First-principles data

transition-state theory on PBEsol with r²SCAN+rVV10's prefactor run on a single Ir adatom at a B step (with a triangular microfacet), with Si in every second site of its edge, of Ir(111) (remark: the same calculation in r2SCAN+rVV10 missed its lab check on barriers; the adatom is metastable, as it's lower once it enters or rearranges the surface; the added element's arrangement is assumed; the prefactor is assumed, and may be tenfold off) finished: rate per path of descending the step by exchange (25 °C) = 2.2e+07 s⁻¹, rate per path of descending the step by exchange (100 °C) = 2.4e+08 s⁻¹, rate per path of descending the step by exchange (250 °C) = 3.5e+09 s⁻¹, rate per path of descending the step by exchange (400 °C) = 1.6e+10 s⁻¹
r²SCAN with semicore states run on amorphous 1:3:2 indium-gallium-zinc oxide, 24 Zn atoms, quenched sample no. 1, free of defects (remark: such values missed their lab check; a learned potential made the glass) finished: mean size of the quadrupole coupling C_Q of ⁶⁷Zn (over all) = 22.1 MHz, mean size of the quadrupole coupling C_Q of ⁶⁷Zn (over the 19 bonded to 4 O) = 22.9 MHz, mean size of the quadrupole coupling C_Q of ⁶⁷Zn (over the 5 bonded to 5 O) = 19.0 MHz
HISS run on O vacancy near the interface in HfO2/SiO2/Si(001), 2.6 Å into the amorphous SiO2 from interface 1, the upper (001) face of Si against SiO2, total charge 0, reaction: among the atoms of Si-Si + HF, a step that breaks F-H and forms Hf-O, O-Hf, Si-H and Si-F (remark: one path at one site in one model; the reactants have a lower arrangement; not checked against measurements) finished: reaction energy (final less initial state) = -4.04 eV
r²SCAN ΔSCF on r²SCAN+rVV10 geometries run on bare CoSi2(111) slab whose topmost trilayer is Si–Co–Si, surface Si atom (bonded to 2 Co and Si, and to O of the adsorbate; 0.1 Å above the adsorbate-free surface's top heavy atom) beside reacted N2O (split into N2 (on Co) and O (on Si)), adsorbate coverage of 0.91 per nm² (remark: its lab check passed, but had no case like this; other products may be lower) finished: core-level Si 2p3/2 binding energy (from the Fermi level, calibrated to one measured line) = 99.17 eV, core-level Si 2p3/2 binding-energy shift (relative to the substrate's own line) = -0.22 eV, initial-state part of the Si 2p3/2 shift (relative to the substrate's own line) = -0.08 eV, final-state (screening) part of the Si 2p3/2 shift (relative to the substrate's own line) = -0.14 eV
r²SCAN+rVV10 run on α-cristobalite SiO2(101) with 4.9 Q3 silanols (single Si-OH) per nm², reaction O-GaMe2* + O3 → O-GaMe(CH2-OOOH)* (oxidant's insertion; following O-H* + GaMe3 → O-GaMe2* + CH4; the grafted Ga is bonded to one O and one OH of the surface), slab model with a 1.63 nm² lateral cell (remark: not checked against measurements) finished: reaction energy (from the separated reactants to the product) = -2.19 eV, reaction energy (from the separated reactants to the product, at the best site found) = -2.27 eV
r²SCAN+rVV10 run on Pca21-phase ZrO2 doped with 6.25% Y and 3.12% Ti (cation-site basis) and containing 1.56% compensating O vacancies (O-site basis), no applied stress, one SQS realization with cell contents Zr29Y2TiO63 finished: volume per cation site = 34.15 Å³, mean polar displacement of the anions from their fluorite sites = 0.264 Å
RPBE run on an O vacancy near the interface of monoclinic HfO2(001) on amorphous SiO2, 2.2 Å into the amorphous SiO2 from interface 1, total charge 0, reaction: among the atoms of Si-Si + a free H atom, a step that breaks Si-Si and Si-O and forms Si-H (remark: one path at one site in one model; a more direct path may be much lower; not checked against measurements) finished: reverse barrier = 1.23 eV
ωB97X-D3(BJ) run on transition state of the gas-phase protolysis Rh(C2H4)2Cp + HI → Rh(C2H4)2I + CpH, via the spin-singlet route finished: magnitude of the imaginary frequency = 340 cm-1, total Hirshfeld charge on the first reactant's atoms = 0.51 e
r²SCAN+rVV10 run on SiCl4 on a fluorinated bixbyite In2O3(111) slab with 3.4 F in bridging sites per nm², molecular adsorption, coverage 0.56 nm⁻² (remark: at best metastable, as a reacted form is lower in r2SCAN+rVV10; a bond of the surface opens) finished: deformation energy of the surface = 1.73 eV, deformation energy of the adsorbate = 2.60 eV, interaction energy of the deformed adsorbate and surface = -5.41 eV, nonlocal dispersion term of the adsorption energy = -0.51 eV, zero-point energy change on adsorption = 0.02 eV, highest harmonic wavenumber of the adsorbate = 767 cm-1
a collision-limit estimate on ωB97M-V//PBE0-D3(BJ) run on gas-phase reaction [GaH2I]2 → 2 GaH2I (remark: not checked against measurements) finished: log10 of an upper bound on the high-pressure rate constant in s⁻¹ (200 °C) = 7.8, log10 of an upper bound on the high-pressure rate constant in s⁻¹ (300 °C) = 9.6, log10 of an upper bound on the high-pressure rate constant in s⁻¹ (400 °C) = 10.8
transition-state theory on r²SCAN+rVV10 run on bare tungsten(110), reaction WCl5 → WCl5* (between the inhibitors) at a full inhibitor layer of bis(dimethylamino)dimethylsilane (bound by SiMe2(NMe2)2 → SiC4H12N* + C2H6N*; 1.3 per nm²), 1.48 nm² supercell, gas pressure 10 Pa (remark: not checked against measurements; from a constrained structure, not a true saddle; the adsorbed precursor is ionized, so this holds only at about one per cell; the top may be a constrained point on the way into the layer; with estimated vibrations) finished: log10 of the net rate per site in s⁻¹, ignoring competing reactions (250 °C) = 4.1, log10 of the net rate per site in s⁻¹, ignoring competing reactions (400 °C) = 4.0, log10 of the net rate per site in s⁻¹, ignoring competing reactions (550 °C) = 4.0
DFT-PBEsol run on rs-GaN with 4.17 cation% Y, no applied stress, one SQS realization with cell contents Ga46Y2N48 (remark: not checked against measurements) finished: lattice constant a = 4.255 Å
r²SCAN+rVV10 on rescaled rev-vdW-DF2 geometries run on Hf_Al in CoAl(110) (Al/Co-terminated, site depth 4.1 Å) (remark: the same calculation in rev-vdW-DF2 missed its lab check on pure metals; the slab may have a lower magnetic state) finished: substitution energy (Hf taken from solid Hf, Al returned to solid Al) = 0.76 eV
ωB97M-V/SMD//B3LYP-D4 with no outer waters run on Ca(H2PO4)(H2O)7⁺ (aq), dodecahedral, singlet, ligand bound by 1 phosphoryl O, protonated at phosphoryl O ×2; ligand, in any protonation state: phosphate finished: Wiberg bond order from Ca to the ligand's phosphoryl O = 0.06, lowest Wiberg bond order from Ca to water = 0.04, highest Wiberg bond order from Ca to water = 0.06
harmonic transition-state theory on optB88-vdW//rev-vdW-DF2 run on the reaction Ru(Cp)* → Ru* + (Cp)* on Al-terminated RuAl(100) (remark: the same calculation in rev-vdW-DF2 missed its lab check on barriers; no saddle, and the path may rise further) finished: log10 of the forward rate constant in s⁻¹ (200 °C) = -0.5, log10 of the forward rate constant in s⁻¹ (300 °C) = 1.8, log10 of the forward rate constant in s⁻¹ (400 °C) = 3.5, log10 of the backward rate constant in s⁻¹ (300 °C, per site at unit coverages) = 12.9
DFT-r2SCAN run on zinc oxide (ZnO) (P6_3mc), Ga_Zn at the (0001) I1 stacking fault, in the q = +1 charge state (remark: not checked against measurements) finished: segregation energy (on the site nearest the fault plane, negative if bound, from the side of the polar fault on which the guest's energy is lower) = 0.027 eV, segregation energy (on the lowest site near the fault, negative if bound, from the side of the polar fault on which the guest's energy is lower) = 0.000 eV